DFT results

CdLi (P-6m2, #187); RPBE; density of states within about 0.4 eV of the Fermi level 0.387 states/eV per atom